r²SCAN+rVV10 gives TlGa2(BO3)3 (space group C2/c) a V/N of 9 Å³ per atom.

DFT-r2SCAN gives the ZnTa3Se6 (0001) surface (space group P6322) an E_vac − EF of 4.4 eV.

r²SCAN, with the LDA for the positron gives MgTi2ON2 (space group I4/mmm) a positron lifetime in the defect-free lattice of 120 ps.

DFT-r2SCAN predicts that Ba3PtZrSe2S4 (space group Cc) has a compression modulus of 40 GPa.

DFT (LDA) predicts that ScHf3Pt4Ge4 (space group P-43m) has a V/N of 19 Å³ per atom.

r²SCAN+rVV10 gives NaLa2Sb2Se2I (space group P4/nmm) a ΔEf of -1.7 eV/atom.

DFT-r2SCAN predicts that Co4Ge3As (space group R3) has a compression modulus of 131 GPa.

DFT-r2SCAN gives ZrTa3N6 (space group P1) a density of 9.03 g/cc, an E_coh of 7.12 eV/atom and a density of states at the Fermi energy of 0.136 per eV per atom.

DFT-r2SCAN gives NaBa4SiS4 (space group I-4) a compression modulus of 36 GPa.

DFT-r2SCAN predicts that Ca4Sc3Ir2O4 (space group I4/mmm) has a modulus of rigidity of 61 GPa and a Young's modulus of 158 GPa.

DFT-r2SCAN predicts that Ca2Pt4Ge3 (space group Cmce) has a net spin moment of 0.0 μB per atom.

DFT-PBEsol predicts that Ni12Ga4B (space group P4/mmm) has a compression modulus of 208 GPa.

DFT-r2SCAN predicts that Mg2V4B10F (space group C2/m) has a max. atomic moment of 0.69 μ_B, a net magnetization of 0.00 T, a magnitude of the spin polarization at the Fermi level of 0.00 % and an E(lowest non-FM order) − E(FM) of -23 meV per magnetic atom.

r²SCAN+rVV10 gives Ta8Mo4AsSe23 (space group Cm) a V/N of 22 Å³ per atom.

DFT-r2SCAN predicts that a H interstitial defect (H_{i}) in LiB6C (space group Amm2) has a binding energy of a single interstitial H atom of -1.41 eV, a volume occupied by a single inserted H atom of 2.0 Å^3 and a change in total magnetization of the cell upon insertion of one H atom of 1 μ_B.

r²SCAN+rVV10 gives KCa4Hg2TlC16 (space group P3m1) an elongation of the Wulff shape of 1, a flatness of the Wulff polyhedron of 5.91, a relative area of the most exposed facet family in the Wulff construction of 69 %, a Wulff-averaged surface energy of 0.59 J/m2, a formation energy at a particle size of 5 nm of -0.003 eV/atom and a sphericity (Wulff construction) of 0.58.

DFT-r2SCAN gives AcO (space group Fm-3m) a density of 10.46 g/cc, an energy relative to competing phases of 214 meV atom⁻¹, an E_coh of 5.97 eV/atom and a density of states at the Fermi energy of 0.52 per eV per atom.

r²SCAN (on a learned potential's structures, which DFT didn't relax again where its forces were small, with any size correction from that potential's own relaxations) gives Ce3ThO8 (space group Pm-3m) (ion: Cu, by: interstitial, directions: 1) a copper interstitial migration energy along the most favorable pathway of 2.56 eV.

DFT-r2SCAN gives Ba3Sr2Sc4NbO13 (space group P4/mmm) a γ (most stable face and termination) of 0.44 J/m2 and a work function of the most stable termination of the lowest-energy surface of 1.22 eV.

DFT-r2SCAN predicts that KAgIn2O4 (space group P-3m1) has a V/N of 15 Å³ per atom.

DFT-r2SCAN gives gallium dissolved at low concentration in WGe2 (space group I4/mmm) a ΔH_sol(Ga) of -0.37 eV, a solution energy of Ga referenced to its chemical potential at saturation of -0.25 eV, a misfit volume of Ga of -0.1 Å^3 and an enthalpy of solution at saturation relative to that from the pure element of 0.11 eV.

r²SCAN+D4 gives Rh2Bi3I2 (space group R-3m) a V/N of 28 Å³ per atom.

DFT-HSE06 gives BiAlO3 (space group R-3) a ΔEf of -2.1 eV/atom.

HSE06+D3 predicts that Cs10As2S3 (space group P4/mmm) has a calculated band gap of 0.7 eV.

DFT-r2SCAN gives SrSc7As4S4 (space group Pmmm) a calculated band gap of 0.0 eV.

r²SCAN+rVV10 gives the inverse perovskite Sr3GeO (1 0 0) surface (space group Pnma) a VBM depth below vacuum of 1.9 eV.

DFT-r2SCAN predicts that a N interstitial defect (N_{i}) in Ca2Sc3RuSn2 (space group P4/mmm) has a binding energy of a single interstitial N atom of 4.31 eV, a volume occupied by a single inserted N atom of -2.2 Å^3 and a change in total magnetization of the cell upon insertion of one N atom of 0.99 μ_B.

DFT-HSE06 predicts that Na4Cu6Mg2As4S13 (space group I-42m) has a ΔEf of -0.7 eV/atom.

r²SCAN+rVV10 gives NaCr4Tc(CO)20(C2HNF2)3(CN)F2 (space group P1) a max. atomic moment of 0.70 μ_B, a net magnetization of 0.00 T and an E(lowest non-FM order) − E(FM) of -1 meV per magnetic atom.

DFT-r2SCAN predicts that the Zr2Ge3 (0 0 1) surface (space group Pmmn) has a surface energy σ of 1.1 J/m2.

r²SCAN, with a core hole gives Si39C41 (space group P-4) (element: C) a mean C 1s BE (with core hole) of 281.67 eV and a maximum C 1s BE difference between sites of 3.48 eV.

DFT-r2SCAN predicts that the (112) surface of orthorhombic SrSnO3 (space group Pnma) has a surface energy σ of 1.4 J/m2.